Computed values

* interstitial H in amorphous In-Ga-Zn oxide (In:Ga:Zn = 1:4:1): r2SCAN + transition-state theory (remark: a learned potential made the glass; the activation energy is too high, to judge by measurements) standard deviation over samples of the activation energy of the defect's diffusivity (charge +1, 100 to 400 °C) 0.14 eV
* [SnF₃(OH)₃]²⁻ + HF ⇌ [SnF₄(OH)₂]²⁻ + H₂O in water: DLPNO-CCSD(T)/CBS//B3LYP-D4 plus ωB97M-V/SMD solvation with no outer waters (remark: not checked against measurements, and ωB97M-V/SMD's mean absolute error on binding constants is 8.1 log units) log10 of the equilibrium constant at 25 °C 9.1
* wurtzite Ga₀.₇₅Sc₀.₂₅N with 16.7% B on the cation sublattice, 0 GPa, one Ga₂₈Sc₁₂B₈N₄₈ quasirandom supercell, spatially uniform +P to −P switching through P6_3/mmc: DFT-LDA spontaneous polarization (half the charge switched along c) 125.7 μC/cm²
* individual ruthenium adatom on a two-monolayer pseudomorphic tungsten film on Mo(110): r2SCAN+rVV10 (remark: this method missed its lab check on metal adatoms; the added element's arrangement is assumed) adsorption energy from the free atom (negative if bound) -6.583 eV
* surface reaction AlH₃Cl* → AlH₂Cl* + H* on the Al-terminated γ-TiAl(110) surface: rev-vdW-DF2 Al-H distance in the transition state (breaking bond) 2.30 Å, magnitude of the transition state's imaginary frequency (rigid slab) 426 cm-1, net Bader charge on the adsorbate in the transition state -1.96 e, zero-point correction to the forward barrier -0.07 eV
* c-BP, Ru dopant on a B site, q = +1: DFT (r2SCAN) on-site force constant of Ru (in any direction) 27.1 eV/Å²
* bare TiN(100), reaction [C4H10O3Si]H* + MoCl5 → [C4H10O3Si]MoCl4* + HCl at a full inhibitor layer of butyltrihydroxysilane (bound by Si(nBu)(OH)3 → SiC4H11O3* + ½ H2; 5.6 per nm²), less one molecule per cell,, 1.78 nm² cell, gas at 10 Pa: transition-state theory on optB88-vdW//r2SCAN+rVV10 (remark: not checked against measurements; with estimated vibrations) log10 of the reverse rate constant in s⁻¹ (400 °C) 9.3, log10 of the reaction probability per collision (400 °C) -9.4
* one Ag atom on a free-standing h-BN sheet, one layer thick, with a 21.8° grain boundary built from 5-7 dislocation cores with N-N bonds, deposited from above, final relaxed position, 96 atoms in the periodic sheet: r2SCAN+rVV10 (remark: the cell has a second, opposite boundary) highest filled level relative to the vacuum (on the atom's side) -4.58 eV, lowest empty level relative to the vacuum (on the atom's side) -3.33 eV
* rutile TiO2 with 1 Al for Ti and 1 F for O in 8 formula units, lowest arrangement found, (110) film at +2% biaxial strain, space group P1, the ideal rutile cell's axes a ≤ b: DFT-LDA (remark: the same calculation in PBEsol on the r2SCAN+rVV10 structure missed its lab check) optical permittivity along a 6.32, optical permittivity along b 6.31, optical permittivity along c 7.29
* SiCl2N(CH3)2 adsorbed on Co/Si-terminated CoSi(100): rev-vdW-DF2 longest Si-Cl bond length within the adsorbate 2.24 Å
* solid C8H5F15Si (SMILES CC[Si](C(F)(F)C(F)(F)F)(C(F)(F)C(F)(F)F)C(F)(F)C(F)(F)F), crystallizing as discrete molecules in P212121, with Z = 4 for the primitive cell: PBE0-D4//rev-vdW-DF2 (remark: the same calculation in rev-vdW-DF2 missed its lab check on differences between like compounds) static sublimation energy (no vibrations) 60.6 kJ/mol, sublimation enthalpy at 298 K (estimated as the static energy minus 2RT) 55.6 kJ/mol, D4 dispersion part of the static sublimation energy 70.3 kJ/mol
* a 2-atom Cu cluster on Ag(111), lowest form found, unreacted with the surface: r2SCAN+rVV10 (remark: this method missed its lab check) binding energy per atom against isolated adatoms (positive if bound) 0.13 eV, energy to detach one atom as an isolated adatom 0.26 eV, energy per atom relative to the bulk metal 1.25 eV, binding energy per atom against free atoms (positive if bound) 2.88 eV
* reactant complex of the gas-phase reaction Si(CH3)3(OCH3) + Si(OH)3(Si(OH)3) → Si(CH3)3(Si(OH)3) + Si(OH)3(OCH3), singlet; second reactant: a molecular model of an oxygen vacancy, which is an Si-Si bond; surface modeled: silica: PW6B95-D3(BJ)//ωB97X-D3(BJ) (remark: not checked against measurements) enthalpy at 298 K relative to the separated reactants -36.6 kJ/mol
* fluorine-passivated α-Al₂O₃(0001) with 15.3 fluorine atoms per nm², reaction Al(C2H5)2* + F* + Zn(C2H5)2(g) → Al(C2H5)3* + ZnF(C2H5)(g) at a top Al atom (originally bonded to 3 O and 3 F), 1.37 nm² surface cell: ωB97M-V//r2SCAN+rVV10 (remark: not checked against measurements) reaction energy of the ligand's uptake 1.88 eV
* transfer of SiI from adsorbed cyclo[C(CH₂CH₃)(SiI)CHCHCHCH] to the Si-terminated (111) face of CoSi₂ to leave an adsorbed EtCp ligand: harmonic transition-state theory on RPBE//rev-vdW-DF2 log10 of the forward rate constant in s⁻¹ (200 °C) 8.6, log10 of the forward rate constant in s⁻¹ (300 °C) 9.6, log10 of the forward rate constant in s⁻¹ (400 °C) 10.4, log10 of the backward rate constant in s⁻¹ (300 °C, per site at unit coverages) 3.6
* isolated P⁰–Tl⁰ atom pair, state: lowest found, energy reference: free atoms: scalar-relativistic ωB97M-V (remark: not checked against measurements; lacks spin-orbit coupling, which matters here) interaction energy (1 Å apart) 139.9 eV, interaction energy (1.1 Å apart) 89.25 eV, interaction energy (1.2 Å apart) 57.77 eV, interaction energy (1.3 Å apart) 37.55 eV, interaction energy (1.4 Å apart) 24.24 eV, interaction energy (1.5 Å apart) 15.36 eV
* aqueous conversion of [Cu(C5H7O2)(H2O)] (distorted T-shaped, singlet, ligand bound by 2 carbonyl O) to [Cu(C5H7O2)(H2O)2] (T-shaped, singlet, ligand bound by 1 C), balanced by liquid water; ligand, in any protonation state: acetylacetonate: PBE0-D3(BJ)/SMD//B3LYP-D4 with no outer waters (remark: not checked against measurements) standard Gibbs energy change at 25 °C 21.0 kJ/mol
* the reaction H2O* → OH* + H* on Al/Sc-terminated Al3Sc(111): RPBE//rev-vdW-DF2 (remark: not checked against measurements) reaction energy (each species adsorbed separately) -0.90 eV
* amorphous In2O3, In atom (bonded to 5 O; 3.79 Å from the defect) at interstitial H (charge -1; as H on metal; nearest metals In at 1.8 Å, In at 1.9 Å, In at 2.8 Å, In at 2.9 Å and In at 3.5 Å): HSE06 on r2SCAN geometries (remark: such values missed their lab check, which had only other elements; a learned potential made the glass; usually not the lowest form at this charge) quadrupole coupling C_Q of ¹¹⁵In 98 MHz
* amorphous HfO2 on amorphous In2O3, Hf atom (bonded to 5 O at 1.90 to 2.14 Å; 5.7 Å into the amorphous HfO2 from the interface) in a stack: hybrid DFT (HSE06) (remark: one small model of the interface) intrinsic-atomic-orbital (IAO) charge of Hf (ground state) 1.55 e
* freestanding ZrO₂ membrane with (100) faces and 7 cation layers, derived from the polar oIII polymorph (Pca2_1), bulk polarization along c, pristine surfaces: one-shot HSE06 on r2SCAN+rVV10 orbitals and geometries (remark: not checked against measurements; the k-mesh can miss a band edge) ionisation energy (mean of both faces) 8.34 eV, electron affinity (mean of both faces) 3.12 eV, calculated band gap (counting any surface states) 5.22 eV
* HfO2 in Pca21, Si on Hf's site, charge -1, spin 1/2, about C1 symmetry, nucleus: Si with 3 O at 1.68 to 1.71 Å, part of the defect and with the most spin: r2SCAN on HSE06 geometries (remark: the electron may be partly the host's own) net spin on the atom (in its Voronoi cell) 0.600 electrons
* the gas-phase dissociative electron attachment e⁻ + InMe2(OSiH3) → InMe(OSiH3) + CH3⁻: B2GP-PLYP-D3(BJ)//ωB97X-D3(BJ) (remark: not checked against measurements) thermochemical threshold energy at 0 K 2.60 eV
* Hf(NMe2)4 adsorbed on bare W(110), coverage 0.88 per nm², intact: RPA@PBEsol//r2SCAN+rVV10 (remark: not checked against measurements; the RPA's k-mesh may be too coarse; at best metastable, as a reacted form is lower in r2SCAN+rVV10) adsorption energy (negative if bound) -3.39 eV
* rhombohedral ZnInGaO₄ in R3m, rhombohedral, Al dopant on a Ga site, ordered model, q = 0, defect density 1e20 cm⁻³, orientational average: r2SCAN + T-matrix and Boltzmann transport (remark: this method missed its lab check; the real, disordered material conducts heat much less well) lattice thermal conductivity at 300 K (free paths limited by boundaries to 20 nm) 5.51 W/(m K), lattice thermal conductivity at 300 K (free paths limited by boundaries to 100 nm) 9.96 W/(m K), lattice thermal conductivity at 300 K (free paths limited by boundaries to 1000 nm) 17.0 W/(m K)
* In-Ga-Zn oxide (amorphous, 1:2:1 metal atomic ratio), O atom (bonded to 1 In, 1 Ga and 2 Zn; 3.21 Å from the defect) at interstitial H (charge -1; as a hydroxyl; nearest metals Ga at 2.4 Å, In at 2.5 Å, Ga at 2.8 Å, Ga at 2.9 Å and In at 3.0 Å): DFT (r2SCAN) (remark: not checked against measurements; a learned potential made the glass; it may ionize in a larger cell; metals trap two of the electrons, and in HSE06 such forms are almost never as stable as charge +1; includes a lasting rearrangement of the glass; without the cell's charged background, about 0.2 eV higher per unit of positive charge; with the core hole its sign may differ) initial-state O 1s binding-energy shift (relative to its element's mean in the defect-free film) 0.19 eV, initial-state O 1s binding-energy shift (relative to the same atom without the defect) 0.44 eV
* OH-terminated α-cristobalite SiO₂(101) with 4.9 single Si-OH groups per nm², band of the O-H stretch of weakly hydrogen-bonded OH bonded to Si (4 modes per cell), cell area 1.6 nm²: rev-vdW-DF2 (remark: such values missed their lab check in r2SCAN+rVV10) harmonic wavenumber (intensity-weighted mean) 3538 cm-1
* a single Pt adatom at a B step (with a triangular microfacet) of Pt(111): transition-state theory on r2SCAN+rVV10 with PBEsol's prefactor (remark: this method missed its lab check on barriers; the slab's magnetism may be an artefact) rate per path of descending the step by a hop (25 °C) 0.27 s⁻¹, rate per path of descending the step by a hop (100 °C) 100 s⁻¹, rate per path of descending the step by a hop (250 °C) 93000 s⁻¹, rate per path of descending the step by a hop (400 °C) 4e+06 s⁻¹
* •Si≡Si_3 centre near the interface of Si(001)/SiO₂/ZrO₂, distance from interface 4 0.7 Å, within Si, underside (001) face adjoining SiO₂: hybrid DFT (HSE06) (remark: one site in one model; this method failed its lab check) vertical level above valence band of Si (charge 0 to -1) 1.10 eV, relaxation energy after the vertical transition (charge 0 to -1) 0.31 eV, vertical level above valence band of Si (charge -1 to 0) 0.38 eV, relaxation energy after the vertical transition (charge -1 to 0) 0.42 eV, mass-weighted displacement ΔQ between the charge states (0/-1) 2.8 amu^½ Å
* wurtzite GaN with 16.7% Lu on the cation sublattice, (0001) epitaxial film, biaxial strain of -2%, alloy modelled by one Ga₄₀Lu₈N₄₈ SQS, spatially uniform P reversal passing through hexagonal BN-like layers: DFT (PBEsol) (remark: the same calculation in r2SCAN+rVV10 missed its lab check; real films switch at far lower fields) intrinsic coercive field from the path's steepest slope (forward) 44.2 MV/cm, intrinsic coercive field from the path's steepest slope (backward) 42.8 MV/cm
* (0001) surface of β-Si₃N₄ with NH₂ and NH coverages of 6.0 and 6.0 nm⁻², N atom (in H4HfN2; bonded to 2 H and Hf; one of 2 alike) of the adsorbed product of the step N-H* + N-Hf(NH2)3* → (N)2Hf(NH2)2* + NH3 (earlier: HfCl4 binds at N-H and loses Cl as HCl, then NH3 replaces the grafted group's Cl with NH2, releasing HCl (three times)), adsorbed at a surface density of 0.67 × 10¹⁴ per cm²: HSE06 ΔSCF on r2SCAN+rVV10 geometries (remark: its lab check passed, but had no case like this; the product may have lower forms) core-level N 1s binding energy (from the vacuum level of the adsorbate-free surface, calibrated to one measured line) 401.39 eV, core-level N 1s binding-energy shift (relative to the substrate's own line) 0.95 eV
* S adatom on freestanding monolayer 1T-PtS₂: rev-vdW-DF2 (remark: depends on the cell's size; not checked against measurements) formation energy when neutral (from α-S) 0.56 eV, formation energy when neutral (Pt-rich) 1.06 eV, formation energy when neutral (S-rich) 0.56 eV